DFT results

We ran HISS on a near-interface As vacancy at Al2O3 on cation-terminated In0.5Ga0.5As(001) (cation-terminated In0.5Ga0.5As(001)/Al2O3, lower face, interface 2, 1.9 Å inside the In0.5Ga0.5As, 2 Ga + 2 In site coordination) (remark: one site in one model; one charge is only metastable; includes a wider rearrangement of the stack; the defect moves or rebonds away from this site; the same calculation in HSE06 missed its lab check) and found that its Fermi level position above the In0.5Ga0.5As VBM where the stable charge state changes between +2 and +1 is -0.06 eV.